At the rev-vdW-DF2//r2SCAN+rVV10 level, the reaction [C6H6N]* + GaCl3 → Cl* + [C6H6N]GaCl2 at a full inhibitor layer of aniline (bound by aniline + OH* → C6H6N* + H2O; 4.2 per nm²) on a-HfO2 with an OH site density of 6.7 sites/nm² (simulation cell cross-section 1.19 nm²) (remark: not checked against measurements; in the adsorbed product the ligand only bridges to the surface; one patch of a glass that a learned potential made) shows an energy change of reaction from isolated reactants to adsorbed products of -1.07 eV.

At the rev-vdW-DF2//r2SCAN+rVV10 level, the reaction RuCp2 → Ru(C5H5)* + C5H5* (opening one of the surface's Si-N bonds; RuCp2 = bis(cyclopentadienyl)ruthenium) on amorphous Si3N4 with F and NH surface densities of 4.3 and 4.3 nm⁻², respectively (simulation cell cross-section 1.16 nm²) (remark: not checked against measurements; its edge-sharing tetrahedra may be unusually reactive; one patch of a glass that a learned potential made; the slab has a lower form) shows an energy change of reaction from isolated reactants to adsorbed products of 1.98 eV.

According to optB88-vdW//r2SCAN+rVV10, the reaction MoO2Cl2 → MoO2Cl2* (between the inhibitors) at a full inhibitor layer of pyridine (bound by pyridine → C5H4N* + ½ H2; 4.6 per nm²) on bare (110) face of molybdenum (simulation cell cross-section 1.54 nm²) (remark: not checked against measurements; the inhibitors move aside, over an unknown barrier) has an energy change of reaction from isolated reactants to adsorbed products of -2.84 eV.

At the rev-vdW-DF2//r2SCAN+rVV10 level, the reaction RuO4 → RuO3* + O* on bare TiC(100) (1.21 nm² cell) (remark: not checked against measurements) shows an energy change of reaction from isolated reactants to adsorbed products of -4.61 eV.

At the HSE06-D3(BJ)//r2SCAN+rVV10 level, the reaction Ru(acac)2(CO)2 → Ru(acac)(CO)2* + acac* (opening one of the surface's Si-Si bonds; Ru(acac)2(CO)2 = bis(acetylacetonato)dicarbonylruthenium) on Si(100)-(2×1):H with one H per dimer atom (simulation cell cross-section 2.36 nm²) (remark: not checked against measurements; other bonds change too) shows an energy change of reaction from isolated reactants to adsorbed products of 0.19 eV.

According to rev-vdW-DF2//r2SCAN+rVV10, the reaction C2H3O2* + H2 → AcOH + H* at a full inhibitor layer of acetic acid (bound by AcOH → C2H3O2* + ½ H2; 5.6 per nm²) on TiN(100) (clean surface) (simulation cell cross-section 1.78 nm²) (remark: r2SCAN+rVV10 missed its lab check on layers' densities and losses) has an energy change of reaction from isolated reactants to adsorbed products of 1.06 eV, an overall energy change of reaction from isolated reactants to isolated products of 2.73 eV and a ΔE_des (gaseous product) of 1.67 eV.

According to optB88-vdW//r2SCAN+rVV10, the reaction C2H5S* → C2H5* + S* at a full inhibitor layer of diethyl sulfide (bound by Et2S → C2H5S* + C2H5*; 2.5 per nm²) on bare (0001) face of ruthenium (simulation cell cross-section 1.57 nm²) (remark: r2SCAN+rVV10 missed its lab check on layers' densities and losses; the products may lie far above their lowest places) has a ΔEr (products adsorbed on the surface) of -0.33 eV.

According to optB88-vdW//r2SCAN+rVV10, the reaction AlCl3 → AlCl3* (between the inhibitors) at a full inhibitor layer of butanethiol (bound by BuSH → C4H9S* + ½ H2; 6.1 per nm²), less one molecule per cell, on bare (110) face of tungsten (simulation cell cross-section 1.48 nm²) (remark: not checked against measurements; the inhibitors move aside, over an unknown barrier; the reference layer relaxed to a lower form) has an energy change of reaction from isolated reactants to adsorbed products of -1.83 eV.

According to optB88-vdW//r2SCAN+rVV10, the reaction [C6H5O]* + Ru(tmm)(CO)3 → [C6H5O]Ru(tmm)(CO)2* + CO (Ru(tmm)(CO)3 = tricarbonyl(trimethylenemethane)ruthenium) at a full inhibitor layer of phenol (bound by phenol + OH* → C6H5O* + H2O; 4.1 per nm²), less one molecule per cell, on a-SiO2 with an OH site density of 4.1 sites/nm² (simulation cell cross-section 1.45 nm²) (remark: not checked against measurements; one patch of a glass that a learned potential made; the slab has a lower form) has an energy change of reaction from isolated reactants to adsorbed products of 1.47 eV and an overall energy change of reaction from isolated reactants to isolated products of 1.69 eV.

According to r2SCAN+rVV10, the reaction Ru(chd)(CO)2* + H2 → Ru(chd)(CO)(H2)* + CO on amorphous MoO3 with 4.1 OH per nm² (a model of molybdenum's native oxide), carrying the product of Ru(chd)(CO)3 → Ru(chd)(CO)2* + CO (simulation cell cross-section 1.46 nm²) (remark: not checked against measurements; one patch of a glass that a learned potential made; the precursor's own reaction is doubtful) has an overall energy change of reaction from isolated reactants to isolated products of 1.25 eV.

At the optB88-vdW//r2SCAN+rVV10 level, the reaction Ru(dmpd)2 → C14H21Ru* + H* (by C-H scission; Ru(dmpd)2 = bis(2,4-dimethylpentadienyl)ruthenium) at a full inhibitor layer of aniline (bound by aniline → C6H6N* + ½ H2; 5.4 per nm²), less one molecule per cell, on bare Cu(111) (1.48 nm² cell) (remark: not checked against measurements; a product has no bond to the surface, and might desorb) shows an energy change of reaction from isolated reactants to adsorbed products of 0.87 eV.

According to HSE06-D3(BJ)//r2SCAN+rVV10, the reaction Ru(dmbd)(CO)2* + H2 → Ru(dmbd)(CO)(H2)* + CO on wurtzite CoO(0001) with 5.7 bridging OH per nm² (a model of cobalt's native oxide), carrying the product of Ru(dmbd)(CO)3 → Ru(dmbd)(CO)2* + CO (simulation cell cross-section 1.40 nm²) (remark: not checked against measurements; other bonds change too) has an energy change of reaction from isolated reactants to adsorbed products of 0.95 eV, an overall energy change of reaction from isolated reactants to isolated products of 1.13 eV and a ΔE_des (gaseous product) of 0.18 eV.

According to optB88-vdW//r2SCAN+rVV10, the reaction Hf(OiPr)4 → C12H27HfO4* + H* (by C-H scission, with the H going to the surface's N; Hf(OiPr)4 = tetraisopropoxohafnium) on bare TaN(100) (cubic, distorted) (simulation cell cross-section 1.54 nm²) (remark: not checked against measurements; a structure isn't fully relaxed; its electronic state is in doubt; the ideal slab's distortion is peculiar to this cell) has an energy change of reaction from isolated reactants to adsorbed products of -3.58 eV.

At the rev-vdW-DF2//r2SCAN+rVV10 level, the reaction hexyne → C6H10* (in which the surface's O-H bond parts; hexyne = 3-hexyne) on model Ru native oxide: disordered RuO2 overlayer on Ru(0001), 3.8 OH per nm² (simulation cell cross-section 1.57 nm²) (remark: not checked against measurements; its electronic state is in doubt; one patch of a glass that a learned potential made) shows an energy change of reaction from isolated reactants to adsorbed products of -3.07 eV.

According to rev-vdW-DF2//r2SCAN+rVV10, the reaction Ru(acac)2(CO)2 → RuC12H14O6* (in which its C bonds to the surface's O; Ru(acac)2(CO)2 = bis(acetylacetonato)dicarbonylruthenium) on amorphous TiO2 with 4.1 OH per nm² (1.46 nm² cell) (remark: not checked against measurements; one patch of a glass that a learned potential made) has an energy change of reaction from isolated reactants to adsorbed products of -0.27 eV.